Simulation summary

When O6 Pb1 Ta2 (Pnma) is calculated with QSGW, the E_g^dir (QSGW) is 5.16 eV.
We ran QSGW on Cd1 Ge1 In2 N4 (I4̄2m) and found that its E_g^dir (QSGW) is 1.79 eV.
We ran QSGW on Bi1 Te3 Y1 (R3m) and found that its E_g^dir (QSGW) is 1.50 eV.
We ran QSGW on ordered ZnTe₀.₅Se₀.₅ (R3m) and found that its E_g^dir (QSGW) is 2.27 eV. As measured, ZnTe0.5Se0.5 (alloy, F-43m) has a band gap of 2.3 eV.
When Sn2O3 (R-3) is calculated with QSGW, the E_g^dir (QSGW) is 4.94 eV.
When ilmenite MgSnO₃ is calculated with QSGW, the E_g^dir (QSGW) is 6.95 eV.
When Zn(NH₃)CO₃ (Pna2₁) is calculated with QSGW, the E_g^dir (QSGW) is 9.04 eV.
We ran QSGW on Ag1 Al3 P2 Te2 (P4̄m2) and found that its E_g^dir (QSGW) is 2.19 eV.